{"compound": "monoclinic Rb2PaSnTe4", "space_group": "P2/m", "method": "r2SCAN+rVV10", "Pa-site μ_spin magnitude (incl. SOC) [μB]": 0.89, "total spin magnetization with SOC [μB per formula unit]": 0.94}
{"compound": "triclinic Y4CoAu", "space_group": "P-1", "method": "DFT-r2SCAN", "Y-site μ_spin magnitude (incl. SOC) [μB]": 0.15, "Co-site μ_spin magnitude (incl. SOC) [μB]": 1.13}
{"compound": "orthorhombic Fr2VSe3", "space_group": "Cmcm", "method": "r2SCAN+rVV10", "V-site μ_spin magnitude (incl. SOC) [μB]": 1.13, "total spin magnetization with SOC [μB per formula unit]": 1.00}
{"compound": "CoIrAsO6", "space_group": "P-31c", "method": "r2SCAN+U", "Co-site μ_spin magnitude (incl. SOC) [μB]": 2.60, "Ir-site μ_spin magnitude (incl. SOC) [μB]": 0.65, "total spin magnetization with SOC [μB per formula unit]": 1.20}
{"compound": "Fr2PuO2Cl4", "space_group": "C2/m", "method": "r2SCAN+U", "Pu-site μ_spin magnitude (incl. SOC) [μB]": 1.52, "total spin magnetization with SOC [μB per formula unit]": 1.88}
{"compound": "monoclinic RbYMnWO6", "space_group": "P21", "method": "r2SCAN+U", "Mn-site μ_spin magnitude (incl. SOC) [μB]": 4.03}
{"compound": "hexagonal UPH", "space_group": "P-6m2", "method": "DFT-r2SCAN", "U-site μ_spin magnitude (incl. SOC) [μB]": 1.48, "total spin magnetization with SOC [μB per formula unit]": 1.87}
{"compound": "monoclinic Ba2BiAmO6", "space_group": "C2/m", "method": "DFT-r2SCAN", "Am-site μ_spin magnitude (incl. SOC) [μB]": 3.98}
{"compound": "rhombohedral ThPuO4", "space_group": "R-3m", "method": "DFT-r2SCAN", "Pu-site μ_spin magnitude (incl. SOC) [μB]": 3.51, "total spin magnetization with SOC [μB per formula unit]": 3.86}
{"compound": "monoclinic Bi2NiScO6", "space_group": "Pc", "method": "r2SCAN+U", "Ni-site μ_spin magnitude (incl. SOC) [μB]": 1.69}
{"compound": "hexagonal Sc6RhSb2", "space_group": "P-62m", "method": "DFT-r2SCAN", "Rh-site μ_spin magnitude (incl. SOC) [μB]": 0.15, "total spin magnetization with SOC [μB per formula unit]": 3.36}
{"compound": "BaCu2(TeO3)2Cl2", "space_group": "P21", "method": "DFT-r2SCAN", "Cu-site μ_spin magnitude (incl. SOC) [μB]": 0.65}